Computed values

Measurements on AlNi3 (L1_2, Pm-3m) find a formation enthalpy of -36.6 kcal/mol. We ran HSE06 on orthorhombic AlNi3 [No. 59] (remark: doubtful: it includes the strain energy of another functional's geometry) and found that its ΔE_f is -0.34 eV/atom. When monoclinic Bi3Ra2SbO12 [No. 5] is calculated with PET-MAD-S 1.6 (machine-learned potential), the bulk elastic modulus is 73 GPa. When a neutral native Cu interstitial in rhombohedral Al2CuAg2 [No. 166] (35-atom cell, from the pure elements) is calculated with PET-MAD-S 1.6 (machine-learned potential) (remark: doubtful: the cells may differ in a second way, such as a distortion that only some of them made, so their differences needn't come from the stated change), the E_f is 0.69 eV. We ran HSE06 on a substitutional Ge impurity at the Sb site in monoclinic Tl2LiSbCl6 [No. 12] (1 in 4) and found that its a-axis length is 12.61 angstrom, its lattice parameter b is 7.275 angstrom, its lattice parameter c is 7.352 angstrom, its mean dopant-site bond length (CN = 6) is 2.469 angstrom and its volume change per atom is -1.774 %. We ran vdW-DF2 on a neutral Br vacancy in a sheet of YHBrI (36-atom cell) and found that its total spin moment m_s of the cell is 1 μB. We ran MS1 on monoclinic Sc2Te3(010) [No. 11] (6.1 Å film) and found that its IP is 5.24 eV. When the (100) surface of MoRh2 [Pnma] (9.4 Å film) is calculated with r2SCAN, the surface energy per unit area is 2.78 J/m^2. We ran OFR2 on a substitutional Ge impurity at the Ga site (next to 6 Ga, 3 Nb and 3 V) in trigonal Ga2VNb3C2 [No. 156] (1 in 8) (remark: doubtful: it includes the strain energy of another functional's geometry) and found that its energy of substitution is 0.02 eV. When monoclinic Ba2CN2I2(010) [No. 12] (4.7 Å film) is calculated with PBEsol, the E_vac − E_CBM is 1.91 eV. We ran PBEsol on hexagonal GaIrSc(10-10) [No. 189] (6.1 Å film) and found that its theoretical energy gap is 0.00 eV. We ran r2SCAN on neutral antisite Zn on the Ga sublattice in hexagonal Ga2Zn3Sr [No. 191] (36-atom cell, from the pure elements) and found that its E_f is -0.09 eV. We ran HSE06 on neutral antisite S on the Ge sublattice in monoclinic PtGeS2Se [No. 12] (30-atom cell) and found that its theoretical largest eigenvalue gap in the neighborhood of the Fermi level is 0.997 eV and its theoretical HOMO-LUMO gap is 0.997 eV.